gaseous PCl2⁻, singlet, anion of: phosphorus dichloride by ωB97X-D3(BJ) → central atom–ligand distance d(P–Cl) 2.146 Å, angle subtended at P by two Cl atoms 98 deg
beta-Si₃N₄ (space group No. 176), complex of Al at the Si position and O at an interstitial site, most favourable atomic arrangement for each defect charge by r2SCAN (remark: not checked against measurements) → V_rel (q = +1, EF = VBM) 7.1 Å3, relaxation volume at charge +1, Fermi level at the bottom of the conduction band 9.4 Å3